Relaxed structures from a DFT study of the aqueous cleavage of the Si-O bond of SiF2-O in the ring SiF2O(SiH2O) (a cluster model of strained SiO2) by water (helped by H3PO4); 3 further explicit waters

They can include metastable forms and fragments. Learned potentials proposed many of the starting structures.

The reactants' complex (2 F, 13 H, 10 O, 1 P and 2 Si atoms, singlet), relaxed in B3LYP-D4 in a continuum of water:
28
pbc="F F F"
F 1.074 -2.254 -1.227
Si -0.439 -2.586 -0.941
F -1.058 -2.923 -2.357
O -0.73 -3.714 0.214
Si -1.676 -2.622 1.121
O -1.312 -1.468 -0.099
O 1.691 0.694 -2.684
O -0.22 2.235 1.77
P -0.055 1.849 0.265
O 0.006 3.245 -0.424
O -1.41 1.207 -0.243
O 1.103 0.943 -0.008
O 1.384 -1.22 1.655
O 0.012 0.291 3.421
O 0.523 3.133 -2.929
H -1.119 -2.294 2.434
H -3.099 -2.982 1.111
H 1.184 -0.042 -3.057
H 1.505 0.67 -1.715
H -0.158 1.458 2.443
H 0.182 3.228 -1.439
H -1.422 0.214 -0.199
H 2.318 -1.394 1.846
H 1.383 -0.48 1.003
H -0.837 -0.135 3.619
H 0.519 -0.368 2.875
H 0.932 2.228 -2.983
H -0.279 3.089 -3.472

The products' complex (2 F, 13 H, 10 O, 1 P and 2 Si atoms, singlet), relaxed in B3LYP-D4 in a continuum of water:
28
pbc="F F F"
F -2.935 0.822 -1.943
Si -2.407 1.452 -0.576
F -3.638 2.298 -0.012
O -1.206 2.462 -0.856
Si 0.38 2.865 -1.099
O 1.303 1.525 -1.266
O -0.102 -2.346 3.224
O 1.34 -0.405 0.531
P 0.981 -1.753 -0.021
O 1.881 -2.241 -1.193
O 1.119 -2.906 1.02
O -0.492 -1.766 -0.593
O 2.004 -0.463 -3.051
O -0.465 0.305 2.419
O -2.061 0.215 0.392
H 0.472 3.616 -2.362
H 0.789 3.663 0.074
H -0.336 -1.398 3.099
H -0.949 -2.812 3.304
H 1.344 0.849 -0.528
H 1.942 -1.573 -1.974
H 0.632 -2.731 1.907
H 1.713 0.346 -2.567
H 1.337 -0.607 -3.74
H 0.332 0.209 1.841
H -0.339 1.11 2.946
H -1.105 -1.074 -0.227
H -1.534 0.339 1.25

An intermediate (2 F, 13 H, 10 O, 1 P and 2 Si atoms, singlet), relaxed in B3LYP-D4 in a continuum of water:
28
pbc="F F F"
F -2.107 2.727 -1.228
Si -0.766 2.464 -0.286
F 0.257 2.894 -1.473
O -1.243 3.578 0.894
Si 0.016 3.296 1.962
O 0.599 2.179 0.885
O -2.698 -0.512 -1.633
O 2.272 0.301 0.926
P 1.636 -1.11 1.101
O 2.391 -2.113 0.192
O 2.054 -1.655 2.529
O 0.147 -1.074 0.903
O 1.402 -2.614 -2.087
O -1.118 -2.612 -1.019
O -1.128 0.798 -0.247
H 0.888 4.47 2.156
H -0.43 2.725 3.247
H -2.648 -0.288 -2.576
H -2.234 -1.385 -1.532
H 1.605 1.096 0.919
H 2.009 -2.279 -0.76
H 1.786 -1.092 3.276
H 0.438 -2.666 -1.867
H 1.489 -1.88 -2.715
H -1.477 -3.465 -0.728
H -0.727 -2.192 -0.217
H -0.571 0.096 0.255
H -1.845 0.312 -0.876

An intermediate (2 F, 13 H, 10 O, 1 P and 2 Si atoms, singlet), relaxed in B3LYP-D4 in a continuum of water:
28
pbc="F F F"
F -2.221 -0.149 3.527
Si -1.595 -0.53 2.035
F -2.458 0.605 1.259
O -2.193 -2.102 2.054
Si -1.654 -2.629 0.566
O -0.929 -1.152 0.325
O -0.036 -0.083 2.423
O 3.65 -0.161 0.528
P 2.305 0.226 -0.221
O 1.572 -1.147 -0.24
O 2.543 0.866 -1.536
O 1.476 1.188 0.717
O -1.285 0.496 -1.656
O -0.518 2.702 -0.6
O 0.614 0.107 -3.313
H -2.754 -2.919 -0.373
H -0.696 -3.747 0.66
H 0.942 0.726 1.441
H 0.077 0.254 3.326
H 4.352 0.511 0.479
H 0.573 -1.144 -0.011
H -1.052 1.407 -1.241
H -0.548 0.311 -2.359
H -1.183 -0.185 -0.909
H -1.144 3.079 0.038
H 0.22 2.344 -0.063
H 0.555 0.702 -4.076
H 1.387 0.424 -2.78
